{"formula": "monoclinic PdTeO3", "sg": "#12", "xc": "rVV10", "electron band mass [m_0]": 0.72}